PBE predicts that ScInN2 in R-3m (remark: doubtful) has a reciprocal of the direction-averaged inverse hole effective mass of 0.422 mₑ. LDA predicts that a sheet of CdNi2Br6 (uniaxially strained in-plane by -2%, normal to a shortest lattice vector) has an IP of 5.99 eV. AM05 predicts that CuFe7C2 in P4/mmm has a net spin moment of 1.35 μB/atom. PBE gives PtCu3Sn4 in P2/m (remark: without LO-TO splitting) a highest phonon wavenumber at q = 0 (without LO–TO splitting) of 226 cm⁻¹. rev-vdW-DF2 predicts that Hf3SSe5 in R3 (-0.5% biaxial strain in the (0001) plane) has a reciprocal of the direction-averaged inverse hole effective mass of 0.256 mₑ, a strain energy per atom of 0.601 meV/atom and an average in-plane stress (tensile positive) of -0.722 GPa. r2SCAN predicts that Zn2SnSiO6 in R3 (-2.4% biaxial strain parallel to (0001)) has a volume per atom of 9.8 Å^3/atom. PBE+D3(BJ) predicts that a sheet of W2Mo2STe7 has a DOS within ~0.2 eV of EF of 0.294 states/eV per atom. PET-OMAD-S (machine-learned potential) gives Mg2YCP in P4mm a K0 of 79 GPa. r2SCAN predicts that SrCaZr2O6 in Fm-3m (remark: doubtful) has a reciprocal of the direction-averaged inverse hole effective mass of 1.270 mₑ. PBEsol gives TiTaN2 in P4/mmm (+2% biaxial strain in the (001) plane) a DOS within ~0.2 eV of EF of 0.459 states/eV per atom and an average in-plane stress (tensile positive) of 14.20 GPa. RPBE gives Zn3S4 in Fd-3m a DOS within ~0.4 eV of EF of 0.724 states/eV per atom. rVV10 gives CdCuPb2O4 in I4mm a formation enthalpy of -0.93 eV/atom.